1. InGa2BAs4 [Cm], (010) surface, 3.9 Å film: DFT-LDA ionization potential (IP) 5.4 eV
2. Ga2Al3Sb5 [I-4m2], (100) surface, 8.7 Å film: DFT-LDA ionization potential (IP) 4.9 eV
3. Zn<sub>3</sub>S<sub>2</sub>Te [P6<sub>3</sub>mc], (10-10) slab, 3.4 Å thick: HSE06 hybrid DFT ionization potential (IP) 5.3 eV
4. MnS2O6F2 [P-3], sheet, 1 layer: r²SCAN+D3(BJ) ionization potential (IP) 6.6 eV
5. Ga<sub>6</sub>P<sub>2</sub>As<sub>3</sub>Sb [Cm], (010) slab, 17.9 Å thick: mBEEF ionization potential (IP) 5.2 eV
6. VTe<sub>2</sub>H [R3m], freestanding sheet, 1 monolayer: DFT-LDA ionization potential (IP) 5.1 eV
7. In2AlPSb2 [I-4m2], (100) surface, 4.4 Å film: r²SCAN+D4 ionization potential (IP) 5.0 eV
8. SnTiO<sub>3</sub> [P2<sub>1</sub>/m], (010) slab, 5.6 Å thick: HSE06 hybrid DFT ionization potential (IP) 6.0 eV
9. W<sub>2</sub>Mo<sub>3</sub>S<sub>9</sub>Se [Cm], freestanding sheet, 2-layer-thick film: HISS+SOC (remark: doubtful) ionization potential (IP) 5.8 eV
10. InGa<sub>2</sub>Te<sub>3</sub> [Cm], freestanding sheet, 2-layer-thick film: HSEsol+SOC ionization potential (IP) 5.3 eV
11. Ta<sub>2</sub>VO<sub>6</sub> [P-31m], (11-20) slab, 10.3 Å thick: HSE12s ionization potential (IP) 5.8 eV
12. Mg<sub>2</sub>Cd<sub>3</sub>S<sub>3</sub>Te<sub>2</sub> [R3m], (11-20) slab, 4.3 Å thick: HSE06 hybrid DFT ionization potential (IP) 6.5 eV
13. Ba<sub>2</sub>CN<sub>2</sub>Br<sub>2</sub> [C2/m], (010) slab, 11.5 Å thick: r²SCAN+SOC ionization potential (IP) 4.7 eV
14. AcFBrI, Cl<sub>F</sub> defect in a sheet, 1 out of 9: GGA-PBEsol ionization potential (IP) 6.8 eV
15. BaPdO<sub>3</sub> [C2/m], (100) slab, 14.6 Å thick: GGA-PBEsol ionization potential (IP) 3.8 eV
16. BeAg2SnS4 [I-42m], (100) surface, 5.2 Å film: HSE06 hybrid DFT ionization potential (IP) 6.0 eV
17. TlFeBr<sub>3</sub> [Pnma], (010) slab, 7.6 Å thick: HSE06 hybrid DFT ionization potential (IP) 6.1 eV
18. cesium sodium iron chloride double perovskite [Fm-3m], (110) slab, 7.3 Å thick: r2SCAN meta-GGA ionization potential (IP) 6.7 eV
19. calcium tungsten oxide [I4<sub>1</sub>/amd], (100) slab, 7.4 Å thick: r²SCAN+rVV10 ionization potential (IP) 7.9 eV
20. KNaCu<sub>2</sub>Te<sub>2</sub> [P-3m1], (11-20) slab, 11.0 Å thick: HSE06 hybrid DFT ionization potential (IP) 4.7 eV
21. CsMnBiCl<sub>6</sub> [P312], (11-20) slab, 3.4 Å thick: HSE06 hybrid DFT ionization potential (IP) 7.1 eV
22. PbSnSe<sub>2</sub> [Cmmm], (001) slab, 15.1 Å thick: BEEF-vdW ionization potential (IP) 4.3 eV
23. SrCu2Se2 [P-3m1], (11-20) surface, 10.3 Å film: N12 ionization potential (IP) 3.5 eV
24. Ba<sub>2</sub>SrAl<sub>2</sub>As<sub>4</sub> [C2/m], (010) slab, 4.2 Å thick: HSE12s ionization potential (IP) 3.7 eV
25. Fr2NbSeBr5 [I4mm], (100) surface, 11.3 Å film: r2SCAN meta-GGA ionization potential (IP) 6.3 eV
26. cadmium germanium nitride [Pna2<sub>1</sub>], (010) slab, 10.3 Å thick: r2SCAN meta-GGA ionization potential (IP) 5.9 eV
27. Li2PdI6, Na_Li center in a sheet, 1 of 8 replaced: r²SCAN+rVV10 ionization potential (IP) 6.5 eV
28. Li4SeO5 [C2/c], (001) surface, 3.9 Å film: DFT-LDA ionization potential (IP) 5.6 eV
29. LuAgTe<sub>2</sub> [P-42<sub>1</sub>m], (100) slab, 13.7 Å thick: GGA-PBEsol ionization potential (IP) 5.3 eV
30. Y<sub>2</sub>CN<sub>2</sub>O<sub>2</sub> [P-3m1], (11-20) slab, 5.5 Å thick: MVS ionization potential (IP) 4.6 eV
31. Fr<sub>2</sub>RbNbTe<sub>4</sub> [I-42m], (100) slab, 9.2 Å thick: HSEsol (remark: doubtful: the cells may differ in a second way, such as a distortion that only some of them made, so their differences needn't come from the stated change) ionization potential (IP) 5.2 eV
32. BeZnTe2 [P3m1], (11-20) surface, 4.1 Å film: r2SCAN meta-GGA ionization potential (IP) 6.0 eV